Simulation summary

| compound | symmetry | case | theory | remark | result |
|---|---|---|---|---|---|
| amorphous In-Zn oxide (In:Zn = 1:1) | - | O atom (neighbours Zn at 1.91 Å (which has 4 O), Zn at 2.06 Å (4 O), In at 2.10 Å (5 O), In at 2.27 Å (6 O); H at 2.20 Å; 2.2 Å from the defect) at interstitial H (charge 0; as H on metal; nearest metals Zn at 1.6 Å, Zn at 1.9 Å, In at 2.4 Å, Zn at 3.1 Å and Zn at 3.2 Å) | r2SCAN meta-GGA | a learned potential made the glass; the structure isn't a minimum in HSE06; this form is never the stable one in HSE06 | isotropic ¹⁷O hyperfine coupling -24.5 MHz; principal ¹⁷O hyperfine value (smallest in size) -3.6 MHz; principal ¹⁷O hyperfine value (middle in size) -3.9 MHz; principal ¹⁷O hyperfine value (largest in size) -65.9 MHz |
| Cl at the Σ17 (530)[001] symmetric tilt grain boundary in bcc Mo | - | substituting for Mo 1.4 Å from the boundary plane, one solute atom per 0.87 nm² | r2SCAN meta-GGA | this method missed its lab check | segregation energy from a substitutional site in bulk Mo (negative if bound) -1.74 eV |
| a-InGaZnO (In:Ga:Zn = 1:2:1) | - | O atom (neighbours Ga at 1.85 Å (which has 4 O), Ga at 1.86 Å (4 O), Ga at 1.88 Å (5 O); 2.97 Å from the defect) at an O vacancy holding one H (charge +1; as H on metal; the missing O was bonded to 3 Ga; nearest metals Ga at 1.9 Å, Ga at 2.3 Å, Ga at 2.3 Å, Zn at 2.5 Å and Ga at 3.4 Å) | HSE06 ΔSCF on r2SCAN geometries | not checked against measurements; a learned potential made the glass; without the cell's charged background, about 0.2 eV higher per unit of positive charge | core-level O 1s binding-energy shift (relative to its element's mean in the defect-free film) 0.37 eV |
| aqueous cleavage of the Si-C bond of Si(OH)3-C2H5 (a cluster model of a low-k film, as made or after a plasma) by OH⁻ | - | 1 M etchant, 3 more waters treated explicitly, associative channel | LC-ωPBE-D3(BJ)/SMD//B3LYP-D4 | this method missed its lab check | Gibbs energy barrier at 25 °C (largest rise from the reactants or any minimum reached first) 148.3 kJ/mol; log10 of the Eyring rate per bond in s⁻¹ (25 °C, 1 mol/L of etchant) -13.2 |
| silicon vacancy close to the Si(001)/Si₃N₄ interface | - | 3.8 Å into the Si from interface 2, at a site bonded to 4 Si | r2SCAN meta-GGA | one site in one model; a nearby site is lower; a lower state of another sort isn't counted; includes a wider rearrangement of the stack; not converged with the cell's size; the same calculation in HSE06 missed its lab check | effective correlation energy U (charge +1) 0.18 eV |
| gallium phosphide | - | Ti_Ga, most stable geometry for each charge state | HSE06 hybrid DFT | not checked against measurements | change in formation energy at a hydrostatic volume change of -1.5% (charge +1, Fermi level at the valence band top) 45 meV; change in formation energy at a hydrostatic volume change of +1.5% (charge +1, Fermi level at the valence band top) -43 meV; change in formation energy at -2% biaxial strain in the (001) plane in the most favourable orientation (charge +1, Fermi level at the valence band top) 129 meV; change in formation energy at +2% biaxial strain in the (001) plane in the most favourable orientation (charge +1, Fermi level at the valence band top) 58 meV; change in formation energy at -1% strain under uniaxial stress along [110] in the most favourable orientation (charge +1, Fermi level at the valence band top) 73 meV; change in formation energy at +1% strain under uniaxial stress along [110] in the most favourable orientation (charge +1, Fermi level at the valence band top) 15 meV |
| Zn diffusion along the Σ9 (221)[1-10] symmetric tilt grain boundary in fcc Al | - | - | RPBE | the same calculation in r2SCAN missed its lab check | migration barrier of the pair of substitutional Zn and a vacancy on Al sites (along [1-10]) 0.32 eV; migration barrier of the pair of substitutional Zn and a vacancy on Al sites (along [11-4]) 0.41 eV; migration barrier of the Zn interstitial or interstitialcy (along [1-10]) 0.35 eV; migration barrier of the Zn interstitial or interstitialcy (along [11-4]) 0.68 eV |
| otherwise H-saturated Si(111) | - | reaction SnH4(g) → SnH3* + H* (dissociative adsorption) at two neighbouring top atoms (bare Si and bare Si), in-plane supercell area 1.15 nm² | rev-vdW-DF2//r2SCAN+rVV10 | not checked against measurements | reaction energy (from the separated reactants to the product) -2.81 eV |
| monoclinic HfO2(010) between W(110) electrodes | - | O atom (bonded to 2 W at 2.08 to 2.29 Å and 2 Hf at 2.08 to 2.32 Å; 1.7 Å into the monoclinic HfO2(010) from the electrode's outer plane) in a stack | r2SCAN ΔSCF | atoms' shifts narrowly missed their lab check; one small model of the interface; the oxide's binding energies are probably too high | core-level O 1s binding energy (from the Fermi level, calibrated to one measured line) 530.60 eV |
| bare Ir(111) | - | C atom (in C2H6N; bonded to 3 H and N; one of 2 alike) of the adsorbed product of the step SiMe3* → SiMe2* + Me* (earlier: SiMe3(NMe2) dissociates at its bond to NMe2), coverage 0.98 per nm² | r2SCAN ΔSCF on r2SCAN+rVV10 geometries | its lab check passed, but had no case like this; the product may have lower forms | core-level C 1s binding energy (from the Fermi level, calibrated to one measured line) 284.91 eV |
| PbTa₃S₆ | No. 193 | at the r2SCAN equilibrium geometry | DFT (PBEsol) | - | ballistic conductance per area (across the (0001) plane) 0.0629 ×10¹⁵ S/m²; ballistic conductance per area (across the (10-10) plane) 0.245 ×10¹⁵ S/m²; ballistic conductance per area (across the (11-20) plane) 0.247 ×10¹⁵ S/m²; ballistic conductance per area (across the (10-11) plane) 0.233 ×10¹⁵ S/m² |
| manganese at the coincidence-lattice interface of molybdenum (110) with the (0001) face of β-phase Si₃N₄ | - | 1 solute per 1.05 nm², 15:2 surface unit cell match, twist angle 19.5°, Si₃N₄ strain 3.6% and 1.5% | RPBE | not checked against measurements; an idealized interface, with no sites tried inside the Si3N4 | segregation energy from a substitutional site in bulk Mo (negative if bound) (most stable site) -0.64 eV |